{"formula": "Ni2CuMg5O8", "sg": "P4/mmm", "case": "Vac_Ni× (site 1 of 2), 32-atom simulation cell", "xc": "HSEsol", "total spin moment ms of the cell [μ_B]": 3.793, "maximum site-projected spin moment [μ_B]": 1.703}